DFT results

## niobium disilicide in P6222, no. 180, Sb_Nb, chemical potentials bounded by the elemental phases or spontaneous vacancy formation, competing compounds not considered
r2SCAN results
remark: not checked against measurements
solution energy of Sb under Nb-rich conditions, relative to bulk Sb: 6.25 eV
solution energy of Sb under Si-rich conditions, relative to bulk Sb: 4.65 eV